Computed values

compound; system; functional; remark; nearest-neighbor Pb-O distance (charge state +2) [Å]; Pb dopant offset from the lattice site at q = +2 [Å]; nearest-neighbor Pb-O distance (charge state +1) [Å]; Pb dopant offset from the lattice site at q = +1 [Å]; nearest-neighbor Pb-O distance (charge state 0) [Å]; Pb dopant offset from the lattice site at q = 0 [Å]
zircon-type HfSiO4; Pb_Hf defect; DD-RSH-CAM; this charge state isn't settled; 2.07; 0.27; 2.08; 0.14; 2.16; 0.00